Calculated properties

HSE06 on r²SCAN+rVV10 geometries predicts that tetragonal (P42/nmc) ZrO2 with Y on 12.5% of the cation sites and compensating vacancies on 3.12% of the O sites (clamped to the polar phase's (111) plane at +2% biaxial strain, in its own lowest orientation, one quasi-random Zr28Y4O62 cell) (remark: not checked against measurements; the tetragonal cell is distorted, and is tetragonal only on average) has a calculated band gap (counting any defect levels) of 5.47 eV.
HSE06 on r²SCAN+rVV10 geometries gives the (31-40) 180° domain wall in wurtzite CuBr (array of kinks spaced 3.5 cells apart on an IDB*, wall moves as the kinks move, -3% equibiaxial strain in the (0001) plane) (remark: not checked against measurements; small changes of the gap are unreliable) a calculated band gap (of a single domain, on the supercell's k-mesh) of 2.21 eV, a calculated band gap (with the walls, on the supercell's k-mesh) of 1.91 eV, a valence band edge relative to a single domain's of 0.05 eV and a conduction band edge relative to a single domain's of -0.25 eV.